r²SCAN gives tetragonal CuGaCl₄ [I4̄, tetragonal] (+2% biaxial strain in the (001) plane) an energy relative to the unstrained cell of 0.515 meV/atom and a mean in-plane stress, positive in tension of 0.154 GPa.
LAK gives ceria (CeO₂) [Fm3̄m, cubic] (+0.5% biaxial strain in the (111) plane) an energy relative to the unstrained cell of 0.289 meV/atom and a mean in-plane stress, positive in tension of 1.039 GPa.
r²SCAN gives monoclinic AuAlS₂ [C2/c, monoclinic] (+0.75% biaxial strain in the (001) plane) an energy relative to the unstrained cell of 0.874 meV/atom and a mean in-plane stress, positive in tension of 0.985 GPa.
r²SCAN predicts that 2H-CuAlO2 [P63/mmc] (+2% biaxial strain in the (11-20) plane) has an energy relative to the unstrained cell of 11.52 meV/atom and a mean in-plane stress, positive in tension of 9.318 GPa.
HSE06 gives hexagonal CuZnAs [P6₃mc, hexagonal] (+0.8% biaxial strain in the (11-20) plane) an energy relative to the unstrained cell of 0.838 meV/atom and a mean in-plane stress, positive in tension of 0.900 GPa.
r2SCAN+SOC predicts that tetragonal K₂AgSbO₄ [I4̄, tetragonal] (+1% biaxial strain in the (001) plane) has an energy relative to the unstrained cell of 0.847 meV/atom and a mean in-plane stress, positive in tension of 0.763 GPa.
r²SCAN predicts that MgCd5S6 [Cm] (-2.4% biaxial strain in the (010) plane) has an energy relative to the unstrained cell of 7.796 meV/atom and a mean in-plane stress, positive in tension of -2.061 GPa.
LDA predicts that orthorhombic K₂AgSb [Cmcm, orthorhombic] (-0.75% uniaxial strain along [100]) has an energy relative to the unstrained cell of 0.241 meV/atom and a uniaxial stress, positive in tension of -0.316 GPa.
GFN1-xTB (tight binding) predicts that rhombohedral Bi₃AsSe₆ [R3m, rhombohedral] (+2% biaxial strain in the (0001) plane) has an energy relative to the unstrained cell of 4.932 meV/atom and a mean in-plane stress, positive in tension of 1.578 GPa.
PET-OMAD-S (machine-learned potential) predicts that T′-phase La₂CuO₄ (+1% biaxial strain in the (001) plane) has an energy relative to the unstrained cell of 2.670 meV/atom and a mean in-plane stress, positive in tension of 2.998 GPa.
PET-OMat-S (machine-learned potential) gives D022 NbNi₃ (+2% uniaxial strain along [001]) an energy relative to the unstrained cell of 2.583 meV/atom and a uniaxial stress, positive in tension of 3.485 GPa.
Stillinger-Weber (force field) gives trigonal ordered ZnS₀.₅Te₀.₅ [P3m1, trigonal] (-1.5% uniaxial strain along [0001]) an energy relative to the unstrained cell of 1.680 meV/atom and a uniaxial stress, positive in tension of -1.465 GPa.